Calculated properties

[HSE06 on r2SCAN geometries] low-density amorphous structure of InGaZnO4 at 5.53 grams per cubic centimetre, H atom (neighbours Ga at 1.63 Å (which has 3 O), Zn at 1.73 Å (2 O); nearest O at 2.49 and 2.73 Å) at an O vacancy holding two H (charge 0; as two H on metals; the missing O was bonded to 1 Ga and 2 Zn; nearest metals Zn at 1.7 Å, Ga at 2.2 Å, Zn at 2.6 Å, Zn at 3.3 Å and Ga at 3.7 Å) (remark: such values missed their lab check, which had only other elements; a learned potential made the glass; includes a lasting rearrangement of the glass): NQCC C_Q for ²H = 0.082 MHz, asymmetry parameter of the nuclear quadrupole interaction = 0.26